Computed values

SSeZr (P-3m1)
functional: PET-OMat-S+D3(BJ) (machine-learned potential)
volume: 23.1 Å³/atom

spinel Al₂CdO₄
functional: SevenNet-0 (machine-learned potential)
volume: 10.9 Å³/atom

AlAs₃GaIn (P3m1)
functional: BLYP
volume: 27.3 Å³/atom

L12 FeCu3 (Pm-3m)
functional: LDA
remark: not the ground state
volume: 11.0 Å³/atom